First-principles data

Compound	Case	Functional	Remark	Ir 4f7/2 core-level binding energy relative to E_F (calibrated against one experimental peak) [eV]	E_B(Ir 4f7/2) − E_B(substrate Ir 4f7/2) [eV]
adsorbate-free Ir(111)	Ir atom (bonded to 5 C, and to 3 Ir of the surface) of intact adsorbed (1,3-cyclohexadiene)(methylcyclopentadienyl)iridium, areal coverage of 0.98 per square nanometer	RPBE ΔSCF on r²SCAN+rVV10 geometries	its lab check passed, but had no case like this; partly dissociated, with a bond stretched by over 18%; less sure for a transition metal in a compound	60.83	0.03